Simulation summary

At the rev-vdW-DF2 level, the conversion of adsorbed Ru(CH₂CHCH₂)₂ and adsorbed oxygen into adsorbed Ru(CH₂CHCH₂)(CH₂CHCH) and adsorbed OH on Ru(0001) (remark: this method puts whole depositions too far uphill) shows a reaction energy (each species adsorbed separately) of 0.17 eV. At the RPBE//rev-vdW-DF2 level, the step NH₃* + Br* → NH₂* + HBr* on Mo(110) with a preadsorbed Br coverage of 6.2 nm⁻² (in-plane cell area 1.12 nm²) (remark: not checked against measurements) shows a reaction energy (each species adsorbed separately) of 1.64 eV.